Calculations on the reaction HCl(g) → HCl(surface, split or whole) on hydroxylated α-Al2O3(1-102), with 4.1 terminal OH and 4.1 bridging OH per nm², after adsorbing 0.8 HCl per nm² (surface unit cell of 1.22 nm²) with HSE06//r²SCAN+rVV10 (remark: not checked against measurements; the starting surface has a lower form) yield a mean ΔE_rxn from zero up to this coverage of -2.01 eV. With r²SCAN+rVV10, we obtain for the reaction OH(surface) + HCl(g) → Cl(surface) + H2O(g) on α-quartz SiO2(10-10) with 7.6 vicinal silanols per nm², after replacing 2.3 OH per nm² by Cl (1.31 nm² cell) (remark: not checked against measurements) a mean ΔE_rxn from zero up to this coverage of 0.46 eV and an average reaction energy from 0.8 per nm² to this coverage of 0.43 eV. Calculations on the reaction H2O(g) → O(surface) + H2(g) on diamond(100)-(2×1), with one H on each dimer atom, after adsorbing 2.0 O per nm² (surface unit cell of 1.01 nm²) with r²SCAN+rVV10 (remark: this method missed its lab check on metals; a rebuilt layer, which a real surface needn't reach) yield a mean ΔE_rxn from zero up to this coverage of 0.70 eV. With RPBE//r²SCAN+rVV10, we obtain for the reaction O(g) → O(surface) on O-covered Ir(100) at a coverage of 27.2 O atoms/nm², starting from the clean surface (surface unit cell of 1.18 nm²) (remark: r2SCAN+rVV10 missed its lab check; a rebuilt layer, which a real surface needn't reach) a mean ΔE_rxn from zero up to this coverage of -3.76 eV. With HSE06//r²SCAN+rVV10, we obtain for the reaction HF(g) → HF(surface, split or whole) on pristine (2×2) adatom–rest-atom Si(111) slab after HF adsorption at 7.8 per nm² (surface unit cell of 1.53 nm²) (remark: r2SCAN+rVV10 missed its lab check on metals; a rebuilt layer, which a real surface needn't reach) a mean ΔE_rxn from zero up to this coverage of -2.13 eV and an average reaction energy from 5.9 per nm² to this coverage of -0.58 eV. With RPBE//r²SCAN+rVV10, we obtain for the reaction F(g) → F(surface) on F-covered Rh(100) at a coverage of 7.0 F atoms/nm², starting from the clean surface (surface unit cell of 1.15 nm²) (remark: r2SCAN+rVV10 missed its lab check) a mean ΔE_rxn from zero up to this coverage of -3.41 eV. With r²SCAN+rVV10, we obtain for the reaction O(surface) + H2S(g) → S(surface) + H2O(g) on initially bare anatase TiO2(001) after replacing 3.1 O per nm² with S (surface unit cell of 1.28 nm²) (remark: not checked against measurements; the starting surface has a lower form) an average reaction energy from 1.6 per nm² to this coverage of -0.36 eV. Calculations on the reaction 1/2 Cl2(g) → Cl(surface) on Cl-covered Ta(110) at a coverage of 9.8 Cl atoms/nm², starting from the clean surface (surface unit cell of 0.92 nm²) with rev-vdW-DF2//r²SCAN+rVV10 (remark: r2SCAN+rVV10 missed its lab check) yield a mean ΔE_rxn from zero up to this coverage of -3.05 eV and an average reaction energy from 6.5 per nm² to this coverage of -2.60 eV. With RPBE//r²SCAN+rVV10, we obtain for the reaction HI(g) → I(surface) + 1/2 H2(g) on reconstructed C54 TiSi2(001) slab with 11.5 I per nm² adsorbed (surface unit cell of 1.57 nm²) (remark: not checked against measurements; a rebuilt layer, which a real surface needn't reach) a mean ΔE_rxn from zero up to this coverage of -0.69 eV. With rev-vdW-DF2//r²SCAN+rVV10, we obtain for the reaction N(g) → N(surface) on N-covered Ag(111) at a coverage of 13.9 N atoms/nm², starting from the clean surface (surface unit cell of 0.86 nm²) (remark: r2SCAN+rVV10 missed its lab check; a rebuilt layer, which a real surface needn't reach; the slab may be too thin) a mean ΔE_rxn from zero up to this coverage of -2.51 eV. With RPBE//r²SCAN+rVV10, we obtain for the reaction 1/2 H2(g) → H(surface) on initially bare Nb(110), after adsorbing 1.1 H per nm² (0.92 nm² cell) (remark: r2SCAN+rVV10 missed its lab check) a mean ΔE_rxn from zero up to this coverage of -0.81 eV. With RPBE//r²SCAN+rVV10, we obtain for the reaction H(surface) + HCl(g) → Cl(surface) + H2(g) on 4H-SiC(000-1) surface with every top-layer C capped by one H, after 6.1 H per nm² are exchanged for Cl (surface unit cell of 0.98 nm²) (remark: r2SCAN+rVV10 missed its lab check on metals; on the hexagonally stacked one of this polytype's two terraces) a mean ΔE_rxn from zero up to this coverage of 1.24 eV and an average reaction energy from 3.1 per nm² to this coverage of 1.50 eV. Calculations on the reaction S(g) → S(surface) on clean ZrN(100) surface after uptake of 19.1 S atoms/nm² (surface unit cell of 0.84 nm²) with rev-vdW-DF2//r²SCAN+rVV10 (remark: not checked against measurements; a rebuilt layer, which a real surface needn't reach; the slab may be too thin) yield a mean ΔE_rxn from zero up to this coverage of -3.72 eV. Calculations on the reaction OH(surface) + HBr(g) → Br(surface) + H2O(g) on hydroxyl-terminated cubic bixbyite Y2O3(111) carrying 3.1 bridging OH groups per nm², after 2.1 OH groups per nm² were each replaced by one Br (surface unit cell of 1.94 nm²) with RPBE//r²SCAN+rVV10 (remark: not checked against measurements) yield a mean ΔE_rxn from zero up to this coverage of -0.80 eV and an average reaction energy from 1.0 per nm² to this coverage of -0.62 eV. With rev-vdW-DF2//r²SCAN+rVV10, we obtain for the reaction 1/2 O2(g) → O(surface) on initially bare Au(111), after adsorbing 10.3 O per nm² (0.87 nm² cell) (remark: r2SCAN+rVV10 missed its lab check; a rebuilt layer, which a real surface needn't reach) a mean ΔE_rxn from zero up to this coverage of -0.17 eV and an average reaction energy from 6.9 per nm² to this coverage of -0.19 eV. With r²SCAN+rVV10, we obtain for the reaction H(surface) + 1/2 Cl2(g) → Cl(surface) + 1/2 H2(g) on mixed H/Cl-terminated Ge(111), made from the one-H-per-top-Ge-atom surface by replacing 4.8 H per nm² with Cl (surface unit cell of 1.25 nm²) (remark: this method missed its lab check on metals) a mean ΔE_rxn from zero up to this coverage of -1.64 eV.